Simulation summary

RbSbCl2F2 (space group P2/c) | DFT-HSE06 | calculated E$_g$: 4.56 eV
Li2V5O12 (space group P1) | r2SCAN+U (remark: the magnetic order is undecided) | total magnetic moment per atom: 0.16 μ_B/atom
SrCaPtAs (space group P4/nmm) | DFT-PBE | crystallographic density D$_x$: 6.77 g/cc | energy above the lowest-energy combination of other phases: 215 meV atom⁻¹ | cohesive energy per atom: 3.86 eV/atom | DOS at the Fermi level: 0.27 per eV per atom
Co$_3$Fe$_6$Ge$_3$O$_{16}$ (space group Cm) | r2SCAN+U | crystallographic density D$_x$: 5.50 g/cc
RbSbSe$_2$ (space group P2$_1$/c) | r2SCAN+rVV10 | first-step mass loss due to Se release: 21.6 %
Ba$_8$CuS (space group P$\bar{3}$m1) | DFT-r2SCAN | volume per atom: 54.2 Å3/atom
Ba$_2$YbReO$_6$ (space group Fm$\bar{3}$m), U: 5, valence: 3 | r2SCAN+U, with Yb³⁺ and U = 5 eV | position of the highest occupied 4f level (r2SCAN+U): -5.2 eV | r2SCAN+U energy of the lowest unoccupied 4f state: 0.5 eV
half-Heusler LuPtSb (space group F$\bar{4}$3m) | DFT-PBE | crystallographic density D$_x$: 11.66 g/cc | energy above the lowest-energy combination of other phases: -183 meV atom⁻¹ | cohesive energy per atom: 5.29 eV/atom | DOS at the Fermi level: 0.01 per eV per atom
Rh$_3$Te$_4$ (space group Fd$\bar{3}$m) | DFT-PBE | crystallographic density D$_x$: 8.07 g/cc | energy above the lowest-energy combination of other phases: 19 meV atom⁻¹ | cohesive energy per atom: 4.18 eV/atom | DOS at the Fermi level: 0.68 per eV per atom
Li$_4$RuO$_5$ (space group I4/m) | DFT-r2SCAN | crystallographic density D$_x$: 4.12 g/cc | cohesive energy per atom: 4.41 eV/atom
Ta$_2$VIr$_3$ (space group P6$_3$/mmc) | DFT-r2SCAN | total magnetic moment per atom: 0.00 μ_B/atom
LuCu5S4 (space group C2/m), no spin | DFT-PBE | crystallographic density D$_x$: 5.87 g/cc | cohesive energy per atom: 3.96 eV/atom | DOS at the Fermi level: 0.24 per eV per atom [measured: LuCu5S4 (hexagonal Cu5RTe4 type): density 5.6 g/cm³ (X-ray density)]
GeCH$_6$ (space group Cmc2$_1$) | r2SCAN+D4 | enthalpy of formation: -0.04 eV/atom
Hg (space group P6$_3$/mmc) | DFT-PBE | crystallographic density D$_x$: 10.65 g/cc | energy above the lowest-energy combination of other phases: -18 meV atom⁻¹ | cohesive energy per atom: 0.19 eV/atom [measured: Hg (solid, R-3m): density 14.26 g/cm³ (solid), cohesive energy 0.69 eV per atom]
VF$_2$ (space group P$\bar{3}$1m) | r2SCAN+rVV10 (remark: the magnetic order is undecided) | maximum magnetic moment on an individual atom: 2.27 Bohr magnetons | J$_s$: 0.33 T | energy by which FM order is favored over the best competing order: -61 meV per magnetic atom
K$_2$CoO$_3$ (space group C2/m) | r2SCAN+rVV10 | volume per atom: 16.5 Å3/atom
NaCoF$_3$ (space group P2$_1$/c) | r2SCAN+U | enthalpy of formation: -2.63 eV/atom
TcMnBe$_2$ (space group P4/nmm) | DFT-PBE | crystallographic density D$_x$: 6.61 g/cc | energy above the lowest-energy combination of other phases: 256 meV atom⁻¹ | cohesive energy per atom: 4.61 eV/atom | DOS at the Fermi level: 0.60 per eV per atom
LaAc$_3$Fe$_4$O$_{12}$ (space group P4$_2$/nmc) | r2SCAN+U | crystallographic density D$_x$: 8.15 g/cc
AgSO$_4$ (space group C2/c) | DFT-r2SCAN | O$_2$ release energy: 0.48 eV per molecule | first-step weight loss due to O$_2$ release: 3.9 %
NaZnAs (space group F-43m) | DFT-HSE06 | calculated E$_g$: 0.68 eV
Rb$_2$NaAgTe$_2$ (space group Pccm) | DFT-PBE | total magnetic moment per atom: 0.00 μ_B/atom
Tl$_3$CrO$_4$ (space group Fmm2) | r2SCAN+U | enthalpy of formation: -1.26 eV/atom
Mg$_4$Rh$_7$As$_6$ (space group Im$\bar{3}$m) | DFT-r2SCAN | total magnetic moment per atom: 0.00 μ_B/atom